Calculated properties

With r²SCAN, we obtain for LaCoGe2 in R-3m a ρ of 7.37 g/cm³, an E_hull (compound itself excluded from the hull) of 92 meV/atom, an E_coh per atom of 4.66 eV/atom and an electronic DOS g(E_F) of 0.57 per eV per atom.